Computed values

crystal; method; remark; forward reaction barrier relative to the local minimum directly before the TS [eV]; intrinsic reverse barrier from the local minimum adjoining the transition state on the product side [eV]
CH2C(C)C* → CH2CC* + C* on Ru(0001); non-spin-polarized r2SCAN+rVV10//rev-vdW-DF2; "the same calculation in rev-vdW-DF2 missed its lab check; these minima needn't be the lowest"; 0.553; 0.479